Simulation summary

## tetragonal AsBaNi2P in P4mm, antiferromagnetic order between adjacent (110) planes
rVV10 results
largest on-site spin moment: 0.105 Bohr magnetons